Simulation summary

crystal, symmetry, case, theory, result
Al3PSe3, No. 25, -, r2SCAN+rVV10, bulk modulus 52 GPa
CsNaSr6Nb16O32, No. 6, -, r2SCANh, density 5.76 g/cm³; energy above competing phases 27 meV/atom
GaAlSiS4, No. 23, -, r²SCAN, density 2.52 g/cm³; cohesive energy 4.09 eV/atom
Y3Ir3Sn intermetallic, No. 63, -, r²SCAN, volume 22 Å³/atom
Sr2CoMnSi2O10, No. 2, element: O, r²SCAN, energy of a vacancy of O in a face 0.33 eV
AgZnAuSiTe4, I-4, interstitial H, "the study of a defect (r2SCAN, against HSE06's band edges)", "defect's formation energy in mid-gap, under the growth that favours it 1.52 eV"
CaSnTe2 (calcium tin telluride), No. 123, -, HSE, calculated band gap 0.5 eV
CoNi7Pt13Cu4Au3, No. 99, -, r²SCAN, density 16.55 g/cm³; energy above competing phases 16 meV/atom; cohesive energy 5.01 eV/atom; states at Fermi level 0.74 per eV per atom